First-principles data

crystal & symmetry & case & functional & remark & result \\
\hline
CaF2-type PtAl$_{2}$ & - & -3.6% strain along [001], no Poisson relaxation & LDA & without LO-TO splitting & maximum zone-center phonon frequency (no LO-TO splitting) 346 cm⁻¹ \\
Ti$_{5}$NbC$_{3}$ & P31m, trigonal & - & SevenNet-0 (machine-learned potential) & - & bulk modulus 139 GPa \\
MgCd$_{2}$BeSe$_{4}$ & Pm, monoclinic & - & r²SCAN & - & volume 25.0 Å³ per atom \\
TeSe$_{2}$ & C2/m, monoclinic & - & optPBE-vdW & - & theoretical electronic band gap 0.21 eV \\
CaGa$_{2}$As$_{2}$ & R-3m, rhombohedral & - & r²SCAN & - & elastic stiffness c33 114.6 GPa; elastic stiffness c44 41.24 GPa; Poisson's ratio (Hill) 0.221; v$_{L}$ (polycrystal) 5.015 km s⁻¹; aggregate shear-wave velocity V$_{S}$ 3.002 km s⁻¹; elastic Debye temperature θ$_{D}$ 347.9 K \\
TiV5W2 & I4/mmm & - & PET-MAD-S 1.6 (machine-learned potential) & - & ΔE$_{f}$ -0.05 eV atom⁻¹ \\
Sc$_{2}$MnAuC & P4/mmm, tetragonal & at a pressure of 4 GPa & r²SCAN & not the ground state; without LO-TO splitting & maximum zone-center phonon frequency (no LO-TO splitting) 672 cm⁻¹ \\
In$_{2}$BiSb & P-4m2, tetragonal & - & r²SCAN & doubtful: two programs disagree under PBEsol & mean phonon thermal conductivity κ$_{ph}$ at a temperature of 300 K 6.345 W m-1 K-1; lattice contribution to the thermal conductivity normal to the c axis at 300 K 6.429 W m-1 K-1; mean phonon thermal conductivity κ$_{ph}$ at 300 K, excluding phonon-isotope scattering 6.354 W m-1 K-1 \\